formula & space group & system & method & theoretical lowest direct band-gap energy E$_{dir}$ [eV] & experimental value \\
\hline
LiO$_{2}$Br & P4$_{2}$/ncm & in the LiO$_{2}$Cl lattice & HSE06+D3(BJ) & 2.752 & - \\
cubic SrTiO$_{3}$ & - & - & GW (G0W0@r²SCAN) & 3.846 & smallest direct gap = 3.75 eV (cubic perovskite) \\